At the HSE06 hybrid DFT level, the (101̄0) facet of La₆InSn₂ in P6̄2m (7.5 Å thick film) shows a computed VBM–CBM gap of 0.0 eV.
According to TPSSh, Al₂GaS₃ in C2/m has a computed VBM–CBM gap of 2.4 eV.
At the OFR2 level, the (100) facet of Nb₂In₅ in P4/mbm (10.0 Å thick film) shows a computed VBM–CBM gap of 0.0 eV.
At the WC level, the (110) facet of V₂CoPd in P4/mmm (5.5 Å thick film) shows a computed VBM–CBM gap of 0.0 eV.
At the r2SCAN+D3(BJ) level, the (100) facet of Ta₄Mo in I4/m (14.6 Å thick film) shows a computed VBM–CBM gap of 0.0 eV.
According to HSE03, the (100) facet of ordered Y₂Si₀.₅Ge₀.₅S in I4̄m2 (14.1 Å thick film) has a computed VBM–CBM gap of 0.0 eV.
According to DFT (PBEsol), MoGaO₄ in I4₁md has a computed VBM–CBM gap of 0.0 eV.
At the DFT (PBEsol) level, ordered Cd₀.₇₅Hg₀.₂₅Te in P3m1 shows a computed VBM–CBM gap of 0.2 eV. Measurements on Cd0.75Hg0.25Te (alloy, F-43m) find an optical gap of 1.15 eV (film, electrodeposited as x = 0.72, annealed at 300 C with Hg loss, optical absorption).
At the r2SCAN meta-GGA level, a (100) film of RuIn3 (about 10 Å thick, with Ga for the outermost In) shows a computed VBM–CBM gap of 0.0 eV.
According to HISS, Pt₄Ni₃Pd₃Cu₂ in I4/mmm has a computed VBM–CBM gap of 0.0 eV.
According to HSE06 hybrid DFT, the (010) surface of SrPt2In2 in C2/m (8.8 Å film) has a computed VBM–CBM gap of 0.0 eV.
At the HISS level, the (100) surface of CoPtNi2 in I-4m2 (9.0 Å film) shows a computed VBM–CBM gap of 0.0 eV.